First-principles data

CuGaCOCl4 (P-1) by r2SCAN+rVV10 => ρ 2.77 g/cc, E_compound − E_competing phases 75 meV/atom, atomisation energy per atom 3.92 eV per atom
ZnH(OH) (#4), (101̄) face by r2SCAN+rVV10 (remark: perhaps lowered by a distortion) => surface formation energy 0.55 J/m2
Ba₂BiVO₆ (#36) by r2SCAN => cell volume per atom 18.9 Å3/atom
NaLiCa₂Mn₂V₄(PO₄)₆ (#1), gap: HSE06, wavelength: 589, thickness: 500 by r2SCAN+U with independent particles and HSE06's gap, where absorption reaches 1 per μm (remark: 0.45 eV above the gap) => optical absorption edge taken at α = 1 μm⁻¹ 3.65 eV
LiTlSiO₄ (#62) by HSE06 => computed band gap 3.08 eV
Li3MgGa4O7N (Cm) by r2SCAN+rVV10 => ΔEf -2.05 eV per atom
Bi4Cu4S9 (Pnma) by HSE06 => computed band gap 1.55 eV
LiBSe2 (P-4m2) by r2SCAN+rVV10 => bulk modulus B0 64 GPa
MgTa10O26 (Pc) by r2SCAN => ρ 8.36 g/cc, E_compound − E_competing phases 39 meV/atom, atomisation energy per atom 7.26 eV per atom
Ag₄Hg₄V₃O₁₂(AsO₄) (#6) by r2SCAN => shear modulus 15 GPa, Young's modulus 39 GPa
KAc₃GeTe₃ (#11) by r2SCAN+rVV10 => bulk modulus B0 40 GPa
RuB₁₄₄O₂₃ (#156) by r2SCAN => ΔEf -0.70 eV per atom
RhPdAuIn₂ (#10), (001) face by r2SCAN+rVV10 => surface formation energy 1.18 J/m2
CuRh₂O₃(OH) (#11) by HSE06 => computed band gap 2.53 eV
alpha-Ce (Fm-3m) by r2SCAN => bulk modulus B0 43 GPa; vs measured: Ce (γ, Fm-3m): bulk modulus 21 GPa
Ag₂CdSiTe₃Se (#8) by HSE06+D3 => cell volume per atom 28.5 Å3/atom
AlSiC2 (P-3m1), neutral Si vacancy by r2SCAN with the RPA's correction => silicon vacancy energy E_vac with the random-phase approximation (RPA) correction 4.48 eV
LiY15In15AsO48 (P1) by HSE06 => ρ 6.39 g/cc, E_compound − E_competing phases 78 meV/atom
3R-CuRhO₂ by r2SCAN => clamped-ion permittivity ε∞ computed with the r2SCAN functional 9.72
Pd₃CuS (#9) by r2SCAN => bulk modulus B0 144 GPa
pyrochlore lutetium dititanate (#227), (331) face by r2SCAN => surface formation energy 1.23 J/m2
MoTc2Ge (Fm-3m), interstitial H by r2SCAN => Eb of one added H atom -0.92 eV, ΔV on adding one H atom 3.5 Å³, net spin moment change of the simulation cell after inserting one hydrogen atom 0.00 μB
Sr3Mg8Rh4 (Fm-3m), neutral Rh vacancy by r2SCAN => change in total cell magnetization due to one vacancy 0.00 μB
Sr₃Pt₂ (#148) by r2SCAN+rVV10 => ρ 7.44 g/cc, E_compound − E_competing phases -15 meV/atom, atomisation energy per atom 4.38 eV per atom, DOS at EF 0.39 per eV per atom
tetragonal perovskite lead(II) titanate by HSE06 => computed band gap 3.06 eV
Zn₄InAsSe₄ (#1) by r2SCAN+rVV10 => ρ 5.39 g/cc, E_compound − E_competing phases 38 meV/atom, atomisation energy per atom 3.01 eV per atom
Pt₃Ga₃Ge₄ (#229) by r2SCAN => ρ 10.52 g/cc, E_compound − E_competing phases 89 meV/atom, atomisation energy per atom 4.46 eV per atom, DOS at EF 0.25 per eV per atom
PbZn₄SnO₄ (#1), (001) face by RPBE (remark: relaxed again to a volume 10% larger than its try's) => E_ads(H) from RPBE 0.30 eV, E_ads of OH (RPBE) 0.44 eV, RPBE adsorption energy difference ΔE_H − ΔE_OH -0.14 eV
Tb₁₉As₇Se₁₈ (#8) by HSE06 (remark: 4f levels left out) => computed band gap 0.77 eV
Ir₃AuSn₄ (#31) by r2SCAN => shear modulus 51 GPa, Young's modulus 137 GPa
Mg₅Rh₂Pd (#71) by r2SCAN => ρ 5.58 g/cc, E_compound − E_competing phases 32 meV/atom, atomisation energy per atom 3.41 eV per atom, DOS at EF 0.27 per eV per atom
Ni₅O₂(OH)₄F₂ (#10) by r2SCAN+U => bulk modulus B0 101 GPa